First-principles data

According to PET-OMat-S (machine-learned potential), monoclinic RbAgInCl6 (C2, monoclinic) (remark: without LO-TO splitting) has a highest zone-center phonon frequency of 272 cm-1.

At the r²SCAN+SOC level, a (001)-oriented surface of monoclinic Ca2W2N5 (C2/m, monoclinic) (11.4 Å thick film) shows a density of states within about 0.2 eV of the Fermi level of 0.246 states/eV per atom.

At the r²SCAN level, tetragonal Ag8In (I4/mmm, tetragonal) shows a volume of 17.7 Å³/atom.

According to r²SCAN, a neutral missing titanium atom (v_Ti) in tetragonal TiAuAl2 (P4/mmm, tetragonal) (supercell size: 32 atoms) has a mean outward shift of the defect site's first shell of neighbours of -0.056 Å and a largest shift of a host atom of 0.084 Å.

According to GGA-PBEsol, a molybdenum-on-vanadium substitution (Mo_V) (12-fold site) in tetragonal V5Sb4 (I4/m, tetragonal) (on 1 of 15 sublattice sites) has a substitution energy of 0.01 eV.

According to r²SCAN, a neutral missing rhodium atom (v_Rh) in hexagonal YRh2Zn3 (P6/mmm, hexagonal) (supercell size: 36 atoms) has a density of states within about 0.4 eV of the Fermi level of 0.545 states/eV per atom.

According to r²SCAN, a (10-10)-oriented surface of hexagonal Sr6RhGa2 (P-62m, hexagonal) (15.3 Å thick film) has a calculated band gap of 0.00 eV.

At the HSE level, rhombohedral LiAgPb2Cl6 (R3, rhombohedral) shows a calculated widest gap near the Fermi level of 4.702 eV and a calculated gap between filled and empty levels of 4.702 eV.

According to OFR2, a (110)-oriented surface of M-yttrium orthotantalate (C2/c, monoclinic) (9.5 Å thick film) has an electron affinity of 1.18 eV.

At the GGA-PBEsol level, orthorhombic Cd4ZrTiO8 (P2221, orthorhombic) shows a mean electron effective mass of 0.36 m_e.

At the GGA-PBEsol level, rhombohedral RuNi2Cu (R3m, rhombohedral) shows a bulk modulus of 233 GPa.

At the r²SCAN level, a (110)-oriented surface of orthorhombic Ni2CuAl (Pmmm, orthorhombic) (8.2 Å thick film) shows a surface energy of 1.82 J/m2.

At the GGA-PBEsol level, monoclinic Cs5Na3Te8 (Cm, monoclinic) (remark: doubtful: the cells may differ in a second way, such as a distortion that only some of them made, so their differences needn't come from the stated change) shows a hole mass (harmonic mean over directions) of 0.569 m_e.

At the HSE level, a (100)-oriented surface of tetragonal NaH3ZnO3 (P42bc, tetragonal) (10.7 Å thick film) shows a surface energy of 0.46 J/m2.

According to GGA-PBEsol, the (001) surface of ZrAgAl (Cmcm) (10.8 Å film) has a density of states within about 0.2 eV of the Fermi level of 0.693 states/eV per atom.

According to HISS, a (10-10)-oriented surface of trigonal Y2ZrZn3 (P-3m1, trigonal) (16.8 Å thick film) (remark: doubtful: it includes the strain energy of another functional's geometry) has a surface energy of 1.40 J/m2.

According to LDA, ScFeRuCP (Cmc21) has a density of states within about 0.4 eV of the Fermi level of 0.512 states/eV per atom.

At the MACE-MPA-0 (machine-learned potential) level, a neutral Ge vacancy (next to 2 Ge, 1 Si and 1 Sn) in Sn4Ge3Si9 (Pm) (32-atom cell, from the pure elements) shows a formation energy of 1.13 eV.

At the r²SCAN+rVV10 level, tetragonal Ti4Mo (I4/m, tetragonal) shows a formation energy of -0.03 eV/atom.

According to r²SCAN, a (010)-oriented surface of orthorhombic PdPt3Ge2 (Pmc21, orthorhombic) (15.2 Å thick film) has a density of states within about 0.2 eV of the Fermi level of 0.268 states/eV per atom.

According to evGW0@r²SCAN, Ag substituting for Cu in Cu2In2S3Te (C2) (1 in 8) has a calculated widest gap near the Fermi level of 0.293 eV and a calculated gap between filled and empty levels of 0.293 eV.

At the BEEF-vdW level, tetragonal Sc2IrAl (P4/mmm, tetragonal) shows a density of states within about 0.2 eV of the Fermi level of 0.501 states/eV per atom, a mean Fermi velocity of 4.629 10⁵ m/s, a shear modulus (Hill average) of 32.98 GPa, a Young's modulus (Hill average) of 89.73 GPa, an elastic constant C11 of 124.5 GPa and an elastic constant C12 of 119.2 GPa.

At the r²SCAN level, Hf3Zr2ScCoBi2 (Ama2) shows a density of states within about 0.4 eV of the Fermi level of 0.814 states/eV per atom and an energy of mixing from Hf4Zr2CoBi2 and Zr2Sc4CoBi2 in the Amm2 structure of 22.17 meV/atom.

According to r²SCAN+D3(BJ)-ATM, the (100) surface of Cd2SnGeAs4 (I-42m) (5.9 Å film) (remark: doubtful: it includes the strain energy of another functional's geometry) has a surface energy of 0.70 J/m2.